| Crystal | Method | Shortest Bi–Cl bond distance between the central atom and a ligand [Å] | Upper end of the range of central Bi to ligand Cl distances [Å] | Bi-N bond length (central atom to ligand) [Å] | Intrinsic atomic orbital charge on the central Bi [e] | QTAIM charge on the central Bi [e] |
|---|---|---|---|---|---|---|
| gaseous BiCl2(NiPr2) | PBE0-D3(BJ) | 2.443 | 2.468 | 2.087 | 1.11 | 1.53 |